First-principles data

crystal; system; theory; remark; result
p(2×2) asymmetric-dimer phase of clean Si0.5Ge0.5(100); Br atom (bonded to Si of the surface) of reacted HBr (split into Br (on Si) and H (on Ge)), adsorbate coverage of 0.82 per nm²; r2SCAN ΔSCF on r2SCAN+rVV10 geometries; "not checked against measurements; one random arrangement of the alloy; other products may be lower"; "Br 3d5/2 XPS chemical shift referenced to the Br atom bonded to H in the free HBr molecule -3.31 eV; Br 3d5/2 BE shift, initial-state part (reference: Br bonded to H in gas-phase HBr) -0.28 eV; screening contribution to the Br 3d5/2 binding energy shift with respect to Br bound to H in gaseous HBr -3.03 eV"
NH2- and NH-covered beta-phase Si3N4(10-10) (4.5 and 4.5 per nm², respectively); "Br atom (no bond to the surface; accepting 3 H bonds from N) of reacted HBr (split into Br (with no bond to the surface) and H (on N)), adsorbate coverage of 0.76 per nm²"; PBEsol ΔSCF on r2SCAN+rVV10 geometries; "not checked against measurements; other products may be lower"; Br 3d5/2 XPS chemical shift referenced to the Br atom bonded to H in the free HBr molecule -5.32 eV
adsorbate-free Ir (111) facet; Br atom (bonded to Si) of intact adsorbed SiBr4, adsorbate coverage of 0.98 per nm²; RPBE ΔSCF on r2SCAN+rVV10 geometries; "not checked against measurements; at best metastable, as a reacted form is lower; a charge-transfer final state, so the main line may lie higher"; BE(Br 3d5/2) + Φ(adsorbate-free surface) − BE(Br 3d5/2, Br bonded to Si in SiBr4 gas) -2.30 eV
adsorbate-free Co (0001) facet; "Br atom (bonded to 3 Co of the surface; one of 2 alike) of reacted Br2 (split into 2 × Br (on Co)), adsorbate coverage of 1.19 per nm²"; RPBE ΔSCF on r2SCAN+rVV10 geometries; "not checked against measurements; other products may be lower"; Br 3d5/2 XPS BE shift (ref. Br bonded to Br in Br2 gas, adsorbate-free surface WF added) -3.49 eV
0.25 ML O(hcp)/Ru(0001)-(2×2); "Br atom (bonded to Ti, and to 2 Ru of the surface; Br-Ti 2.86 Å, Br-surface Ru 2.61 to 2.62 Å) of intact adsorbed TiBr4, adsorbate coverage of 0.99 per nm²"; RPBE ΔSCF on r2SCAN+rVV10 geometries; "not checked against measurements; partly dissociated, with a bond stretched by over 18%; at best metastable, as a reacted form is lower; a bond of the surface opens"; BE(Br 3d5/2) + Φ(adsorbate-free surface) − BE(Br 3d5/2, Br bonded to Ti in TiBr4 gas) -1.87 eV
pristine (001) facet of C54-type TiSi2; Br atom (bonded to 2 Ti of the surface) of adsorbed atomic Br, adsorbate coverage of 0.64 per nm²; r2SCAN ΔSCF on r2SCAN+rVV10 geometries; "not checked against measurements; the thin slab distorts; the surface is metastable, as it has a lower form; includes a rearrangement of the slab; a bond of the surface opens"; "BE(Br 3d5/2) + Φ(adsorbate-free surface) − BE(Br 3d5/2, Br bonded to H in HBr gas) -4.50 eV; Br 3d5/2 BE shift, initial-state part (adsorbate-free surface WF added, reference: Br bonded to H in gas-phase HBr) -0.81 eV; Br 3d5/2 BE shift due to final-state effects, referenced to Br bound to H in HBr vapor (WF of the adsorbate-free surface added to the BE) -3.69 eV"
clean m-HfO2(-111); Br atom (bonded to O of the surface) of reacted Br2 (split into Br (on Hf) and Br (on O)), adsorbate coverage of 0.76 per nm²; PBEsol ΔSCF on r2SCAN+rVV10 geometries; "not checked against measurements; other products may be lower; less sure, as electrons probably drifted into a level that the hole pulls down"; Br 3d5/2 binding energy shift relative to Br bonded to Br in gas-phase Br2 -1.59 eV
adsorbate-free W (110) facet; Br atom (bonded to H, and to 2 W of the surface) of intact adsorbed HBr, adsorbate coverage of 0.88 per nm²; r2SCAN ΔSCF on r2SCAN+rVV10 geometries; "not checked against measurements; at best metastable, as a reacted form is lower"; "BE(Br 3d5/2) + Φ(adsorbate-free surface) − BE(Br 3d5/2, Br bonded to H in HBr gas) -1.42 eV; Br 3d5/2 BE shift, initial-state part (adsorbate-free surface WF added, reference: Br bonded to H in gas-phase HBr) 2.58 eV; Br 3d5/2 BE shift due to final-state effects, referenced to Br bound to H in HBr vapor (WF of the adsorbate-free surface added to the BE) -4.00 eV"